DFT results

Ti(NMe2)4 adsorbed on GaN(0001), with OH on three in four of the top Ga atoms and H2O on the rest, non-dissociative adsorption, θ = 0.95 nm⁻²
functional: r2SCAN+rVV10
remark: the slab has an unscreened polarization field; the surface is metastable, as it has a lower form; at best metastable, as a reacted form is lower in r2SCAN+rVV10
shortest O-H···N hydrogen bond length, from surface H to acceptor N: 2.23 angstrom
largest change in Ti–N bond distance upon adsorption: 0.043 angstrom
largest change in C–N bond distance upon adsorption: 0.011 angstrom